## wurtzite AlN co-doped with Ca (8.33% of cation sites) and Hf (8.33% of cation sites), (0001) film at 0% biaxial strain, one quasi-random Al40Ca4Hf4N48 cell, single domain
PBEsol results
remark: not checked against measurements
piezoelectric constant e33: 1.83 C/m²
piezoelectric constant e31: -0.68 C/m²
piezoelectric constant e15: -0.36 C/m²
piezoelectric constant e31,f of a clamped film: -1.48 C/m²

## layer-ordered wurtzite ZnO with Mg on 25% of cation sites, filling one basal plane after the next adjacent one, stress-free, Zn36Mg12O48 cell, single domain
PBEsol results
remark: not checked against measurements
piezoelectric constant e33: 1.36 C/m²
piezoelectric constant e31: -0.61 C/m²
piezoelectric constant e15: -0.48 C/m²
piezoelectric constant e31,f of a clamped film: -1.33 C/m²

## wurtzite GaN doped with 8.33% Gd on the cation sites, stress-free, one quasi-random Ga44Gd4N48 cell, single domain
r2SCAN+rVV10 results
remark: not checked against measurements
piezoelectric constant e33: 1.04 C/m²
piezoelectric constant e31: -0.50 C/m²
piezoelectric constant e15: -0.32 C/m²
piezoelectric constant e31,f of a clamped film: -0.83 C/m²

## polar orthorhombic Hf0.5Zr0.5O2 (space group Pca2_1) with 6.25% of the cations replaced by Y and 6.25% by Ta, (001) film at 0% biaxial strain, one quasi-random Hf14Zr14Y2Ta2O64 cell, single domain, axis 1 the long one and 3 along the polarization as counted from fluorite
r2SCAN results
remark: not checked against measurements
piezoelectric constant e33: -1.41 C/m²
piezoelectric constant e31: -2.00 C/m²
piezoelectric constant e32: -1.65 C/m²
piezoelectric constant e15: -0.31 C/m²
piezoelectric constant e24: 0.70 C/m²

## ZrO2 in the polar orthorhombic Pca2_1 structure doped with Si at 3.12% of cation sites and containing uncompensated O vacancies at 3.12% of O sites, stress-free, one quasi-random Zr31SiO62 cell, single domain, axis 1 the long one and 3 along the polarization as counted from fluorite
HSE06 results
remark: not checked against measurements
piezoelectric constant e33: -1.61 C/m²
piezoelectric constant e31: -1.55 C/m²
piezoelectric constant e32: -1.21 C/m²
piezoelectric constant e15: -0.24 C/m²
piezoelectric constant e24: 1.01 C/m²

## polar orthorhombic (Pca21) ZrO2 with La on 6.25% of the cation sites and compensating vacancies on 1.56% of the O sites, (001) film at 0% biaxial strain, one quasi-random Zr30La2O63 cell, single domain, axis 1 the long one and 3 along the polarization as counted from fluorite
LDA results
remark: not checked against measurements
piezoelectric constant e33: -1.83 C/m²
piezoelectric constant e31: -1.09 C/m²
piezoelectric constant e32: -1.70 C/m²
piezoelectric constant e15: -0.18 C/m²
piezoelectric constant e24: 0.74 C/m²

## wurtzite AlN doped with 25% Sc on the cation sites, stress-free, one quasi-random Al36Sc12N48 cell, single domain
r2SCAN+rVV10 results
piezoelectric constant e33: 2.25 C/m²
piezoelectric constant e31: -0.72 C/m²
piezoelectric constant e15: -0.26 C/m²
piezoelectric constant e31,f of a clamped film: -1.90 C/m²

## Hf0.75Zr0.25O2, polar orthorhombic Pca21 structure, O sublattice 6.25% vacant with no charge compensation, stress-free, one quasi-random Hf24Zr8O60 cell, single domain, axis 1 the long one and 3 along the polarization as counted from fluorite
r2SCAN+rVV10 results
remark: not checked against measurements
piezoelectric constant e33: -1.86 C/m²
piezoelectric constant e31: -1.20 C/m²
piezoelectric constant e32: -1.43 C/m²
piezoelectric constant e15: -0.11 C/m²
piezoelectric constant e24: 0.62 C/m²

## wurtzite AlN doped with 16.7% Y on the cation sites, (0001) film at -2% biaxial strain, one quasi-random Al40Y8N48 cell, single domain
r2SCAN results
remark: not checked against measurements
piezoelectric constant e33: 1.33 C/m²
piezoelectric constant e31: -0.80 C/m²
piezoelectric constant e15: -0.55 C/m²
piezoelectric constant e31,f of a clamped film: -1.30 C/m²

## wurtzite GaN with Mg on 12.5% of the cation sites and Si on 12.5% of the cation sites, stress-free, one quasi-random Ga36Mg6Si6N48 cell, single domain
r2SCAN+rVV10 results
remark: not checked against measurements
piezoelectric constant e33: 0.88 C/m²
piezoelectric constant e31: -0.44 C/m²
piezoelectric constant e15: -0.31 C/m²
piezoelectric constant e31,f of a clamped film: -0.68 C/m²

## Sr-doped polar orthorhombic ZrO2 (Pca2₁) with Sr on 3.12% of cation sites and charge-compensating vacancies on 1.56% of O sites, (001) film at +1% biaxial strain, one quasi-random Zr31SrO63 cell, single domain, axis 1 the long one and 3 along the polarization as counted from fluorite
PBEsol results
remark: not checked against measurements
piezoelectric constant e33: -1.77 C/m²
piezoelectric constant e31: -1.95 C/m²
piezoelectric constant e32: -1.94 C/m²
piezoelectric constant e15: -0.38 C/m²
piezoelectric constant e24: 0.63 C/m²

## wurtzite GaN doped with 4.17% La on the cation sites, stress-free, one quasi-random Ga46La2N48 cell, single domain
HSE06 results
remark: not checked against measurements
piezoelectric constant e33: 0.83 C/m²
piezoelectric constant e31: -0.43 C/m²
piezoelectric constant e15: -0.34 C/m²
piezoelectric constant e31,f of a clamped film: -0.66 C/m²

## wurtzite Al0.75Sc0.25N with Be on 4.17% of the cation sites and O on 4.17% of the anion sites, stress-free, one quasi-random Al34Sc12Be2N46O2 cell, single domain
LDA results
remark: not checked against measurements
piezoelectric constant e33: 2.58 C/m²
piezoelectric constant e31: -0.73 C/m²
piezoelectric constant e15: -0.27 C/m²
piezoelectric constant e31,f of a clamped film: -2.27 C/m²

## polar orthorhombic (Pca21) ZrO2 with Zn on 3.12% of the cation sites and compensating vacancies on 1.56% of the O sites, stress-free, one quasi-random Zr31ZnO63 cell, single domain, axis 1 the long one and 3 along the polarization as counted from fluorite
r2SCAN results
remark: not checked against measurements
piezoelectric constant e33: -1.32 C/m²
piezoelectric constant e31: -1.86 C/m²
piezoelectric constant e32: -1.89 C/m²
piezoelectric constant e15: -0.26 C/m²
piezoelectric constant e24: 0.69 C/m²

## wurtzite GaN doped with 33.3% Gd on the cation sites, (0001) film at -2% biaxial strain, one quasi-random Ga32Gd16N48 cell, single domain
r2SCAN results
remark: not checked against measurements
piezoelectric constant e33: 0.94 C/m²
piezoelectric constant e31: -0.72 C/m²
piezoelectric constant e15: -0.55 C/m²
piezoelectric constant e31,f of a clamped film: -1.17 C/m²

## wurtzite GaN doped with 16.7% La on the cation sites, (0001) film at -2% biaxial strain, one quasi-random Ga40La8N48 cell, single domain
r2SCAN+rVV10 results
remark: not checked against measurements
piezoelectric constant e33: 0.64 C/m²
piezoelectric constant e31: -0.67 C/m²
piezoelectric constant e15: -0.60 C/m²
piezoelectric constant e31,f of a clamped film: -0.91 C/m²